Computed values

amorphous Ta50Cu50 / r2SCAN (remark: a learned potential made the glass; some cells are partly ordered) / harmonic heat capacity (100 K) 0.142 J/(g K) / harmonic heat capacity (150 K) 0.171 J/(g K) / harmonic heat capacity (200 K) 0.184 J/(g K) / harmonic heat capacity (250 K) 0.191 J/(g K) / harmonic heat capacity (300 K) 0.195 J/(g K) / harmonic heat capacity (400 K) 0.199 J/(g K)
amorphous Ge38Sb19Se43 / r²SCAN+rVV10 (remark: a learned potential made the glass) / harmonic heat capacity (100 K) 0.211 J/(g K) / harmonic heat capacity (150 K) 0.249 J/(g K) / harmonic heat capacity (200 K) 0.267 J/(g K) / harmonic heat capacity (250 K) 0.276 J/(g K) / harmonic heat capacity (300 K) 0.281 J/(g K) / harmonic heat capacity (400 K) 0.287 J/(g K)
amorphous (SiO<sub>2</sub>)<sub>0.788</sub>(Al<sub>2</sub>O<sub>3</sub>)<sub>0.079</sub>(Y<sub>2</sub>O<sub>3</sub>)<sub>0.079</sub>(B<sub>2</sub>O<sub>3</sub>)<sub>0.055</sub> / r²SCAN+rVV10 (remark: a learned potential made the glass) / harmonic heat capacity (500 K) 0.879 J/(g K) / harmonic heat capacity (600 K) 0.934 J/(g K)
amorphous Fe73B22Si5 / r2SCAN (remark: a learned potential made the glass) / harmonic heat capacity (100 K) 0.228 J/(g K) / harmonic heat capacity (150 K) 0.334 J/(g K) / harmonic heat capacity (200 K) 0.400 J/(g K) / harmonic heat capacity (250 K) 0.443 J/(g K) / harmonic heat capacity (300 K) 0.472 J/(g K) / harmonic heat capacity (400 K) 0.505 J/(g K)
amorphous (Ta<sub>2</sub>O<sub>5</sub>)<sub>0.299</sub>(TiO<sub>2</sub>)<sub>0.403</sub>(PbO)<sub>0.299</sub> / r²SCAN+rVV10 (remark: a learned potential made the glass) / harmonic heat capacity (500 K) 0.373 J/(g K) / harmonic heat capacity (600 K) 0.386 J/(g K)
amorphous Ge<sub>50</sub>Te<sub>30</sub>Se<sub>20</sub> (at.%) / r²SCAN+rVV10 (remark: a learned potential made the glass) / harmonic heat capacity (100 K) 0.208 J/(g K) / harmonic heat capacity (150 K) 0.240 J/(g K) / harmonic heat capacity (200 K) 0.254 J/(g K) / harmonic heat capacity (250 K) 0.261 J/(g K) / harmonic heat capacity (300 K) 0.266 J/(g K) / harmonic heat capacity (400 K) 0.270 J/(g K)
amorphous Co71P21Mo8 / r2SCAN (remark: a learned potential made the glass) / harmonic heat capacity (500 K) 0.428 J/(g K) / harmonic heat capacity (600 K) 0.433 J/(g K)
amorphous (SiO<sub>2</sub>)<sub>0.64</sub>(GeO<sub>2</sub>)<sub>0.36</sub> / r²SCAN+rVV10 (remark: a learned potential made the glass) / harmonic heat capacity (500 K) 0.792 J/(g K) / harmonic heat capacity (600 K) 0.839 J/(g K)
amorphous (In<sub>2</sub>O<sub>3</sub>)<sub>0.333</sub>(MgO)<sub>0.4</sub>(WO<sub>3</sub>)<sub>0.267</sub> / r²SCAN+rVV10 (remark: a learned potential made the glass) / harmonic heat capacity (500 K) 0.462 J/(g K) / harmonic heat capacity (600 K) 0.477 J/(g K)
amorphous Si<sub>6</sub>Se<sub>94</sub> / r²SCAN+rVV10 (remark: a learned potential made the glass) / harmonic heat capacity (500 K) 0.321 J/(g K) / harmonic heat capacity (600 K) 0.324 J/(g K)
amorphous Sb37Te55Se8 / r²SCAN+rVV10 (remark: a learned potential made the glass) / harmonic heat capacity (500 K) 0.204 J/(g K) / harmonic heat capacity (600 K) 0.204 J/(g K)
amorphous Si<sub>0.81</sub>Al<sub>0.19</sub>O<sub>0.799</sub>N<sub>0.737</sub> / r²SCAN+rVV10 (remark: a learned potential made the glass) / harmonic heat capacity (100 K) 0.197 J/(g K) / harmonic heat capacity (150 K) 0.354 J/(g K) / harmonic heat capacity (200 K) 0.494 J/(g K) / harmonic heat capacity (250 K) 0.615 J/(g K) / harmonic heat capacity (300 K) 0.717 J/(g K) / harmonic heat capacity (400 K) 0.869 J/(g K)
amorphous Co83Zr17 / r2SCAN (remark: a learned potential made the glass) / harmonic heat capacity (100 K) 0.227 J/(g K) / harmonic heat capacity (150 K) 0.298 J/(g K) / harmonic heat capacity (200 K) 0.332 J/(g K) / harmonic heat capacity (250 K) 0.350 J/(g K) / harmonic heat capacity (300 K) 0.361 J/(g K) / harmonic heat capacity (400 K) 0.372 J/(g K)
amorphous (SiO<sub>2</sub>)<sub>0.77</sub>(SrO)<sub>0.14</sub>(MgO)<sub>0.09</sub> / r²SCAN+rVV10 (remark: a learned potential made the glass) / harmonic heat capacity (100 K) 0.262 J/(g K) / harmonic heat capacity (150 K) 0.396 J/(g K) / harmonic heat capacity (200 K) 0.507 J/(g K) / harmonic heat capacity (250 K) 0.597 J/(g K) / harmonic heat capacity (300 K) 0.673 J/(g K) / harmonic heat capacity (400 K) 0.786 J/(g K)
amorphous Fe<sub>65</sub>Ta<sub>10</sub>B<sub>25</sub> / r2SCAN (remark: a learned potential made the glass) / harmonic heat capacity (100 K) 0.188 J/(g K) / harmonic heat capacity (150 K) 0.266 J/(g K) / harmonic heat capacity (200 K) 0.315 J/(g K) / harmonic heat capacity (250 K) 0.346 J/(g K) / harmonic heat capacity (300 K) 0.368 J/(g K) / harmonic heat capacity (400 K) 0.392 J/(g K)
amorphous Al58Zr42 oxynitride with 47% N / r²SCAN+rVV10 (remark: a learned potential made the glass) / harmonic heat capacity (100 K) 0.179 J/(g K) / harmonic heat capacity (150 K) 0.300 J/(g K) / harmonic heat capacity (200 K) 0.403 J/(g K) / harmonic heat capacity (250 K) 0.485 J/(g K) / harmonic heat capacity (300 K) 0.548 J/(g K) / harmonic heat capacity (400 K) 0.632 J/(g K)